Calculated properties

Within BLYP, orthorhombic RhNiCu2 intermetallic (Pmm2, orthorhombic) is found to have a density of states within about 0.2 eV of the Fermi energy of 1.091 states/eV per atom, a ⟨v_F⟩ of 2.422 10⁵ m/s, a spin polarization P close to the Fermi level of -42.32 % and a maximum spin magnetic moment on a single atom of 0.623 μB.

trigonal ordered GeS1.5Te0.5 (P3m1, trigonal) was studied in LDA (VWN), where its density of states within about 0.2 eV of the Fermi energy equals 0.367 states/eV per atom.

Within hybrid DFT (HSE06), trigonal tantalum zirconium carbide Ta4Zr2C3 (P3m1, trigonal) is found to have a density of states within about 0.2 eV of the Fermi energy of 0.629 states/eV per atom.

Ti6BSi2 (P-62m) was studied in BLYP, where its density of states within about 0.2 eV of the Fermi energy equals 0.796 states/eV per atom.

orthorhombic Ti2NbRhAl4 intermetallic (Pmmm, orthorhombic) was studied in DFT (r2SCAN), where its density of states within about 0.2 eV of the Fermi energy equals 0.646 states/eV per atom.

cubic molybdenum aluminum silicide Mo6AlSi (Pm-3, cubic) was studied in DFT (r2SCAN), where its density of states within about 0.2 eV of the Fermi energy equals 0.480 states/eV per atom.

Mg3Au2Cu (Cmmm) was studied in DFT (LDA), where its density of states within about 0.2 eV of the Fermi energy equals 0.284 states/eV per atom.

Within DFT (r2SCAN), hexagonal Nb4GeC2Sb (P-6m2, hexagonal) is found to have a density of states within about 0.2 eV of the Fermi energy of 0.501 states/eV per atom.